Simulation summary

Crystal, System, Functional, Attractive force drawing MoCl2 back to the surface after 197.96 fs [eV/Å], Attractive force drawing MoCl2 back to the surface after 264.94 fs [eV/Å]
"(110) surface of molybdenum, initially bare, with 4.8 chlorine atoms added per square nanometer", "recoil ejection of MoCl2 from the surface, outward normal recoil on the MoCl2 moiety as a whole, bridging ligands shared with neighbours included, surface coordination 10 Mo-Mo/4 Cl-Mo, Mo 1.82 Å down from the highest atom, 0.84 nm² surface cell, 0 K, 9.885 eV, one trajectory", r2SCAN molecular dynamics, 0.64, 0.23